formula, system, theory, remark, gas-phase electronic contribution to the activation free energy at 25 °C [kJ mol⁻¹], "ΔΔG‡_solv (continuum model, 25 °C) [kJ mol⁻¹]", zero-point component ΔE_ZPE of the Gibbs activation energy at 25 °C [kJ mol⁻¹], thermal enthalpy term ΔH‡_therm of the Gibbs energy of activation at 25 °C [kJ mol⁻¹], entropic contribution (−TΔS‡) to the Gibbs free energy of activation at 25 °C [kJ mol⁻¹]
the aqueous cleavage of the Si-Si bond of Si(NH2)3-SiH3 (a cluster model of silicon-rich nitride) by water, "3 further explicit waters, in pure water, associative path", ωB97M-V/SMD//B3LYP-D4, this method missed its lab check, 59.3, -38.9, 7.4, -1.6, 46.8